DFT results

platinum digermanide (010)/cuprous ferrite (01-12) by r2SCAN+rVV10 with HSE06 band edges (remark: this method failed a lab check: a barrier's change between two metals on one substrate) → barrier height ΦBn 0.71 eV, barrier height ΦBp 1.01 eV
titanium diboride contact on Cd2SeTe(001) by r2SCAN with HSE06 band edges (remark: this method failed a lab check: a barrier's change between two contacts on one III–V crystal; this method failed a lab check: a barrier's change between two nitrides or other such compounds on Si or Ge) → barrier height ΦBn -0.44 eV, barrier height ΦBp 1.54 eV
nitinol contact on SiGe(110) by r2SCAN with HSE06 band edges (remark: this method failed its lab check) → barrier height ΦBn 0.58 eV, barrier height ΦBp 0.46 eV
titanium monosilicide (110)/Al2Ge2O7(100) by r2SCAN+rVV10 with HSE06 band edges (remark: this method failed a lab check: a barrier's change between two metals on one substrate) → barrier height ΦBn 1.39 eV, barrier height ΦBp 4.27 eV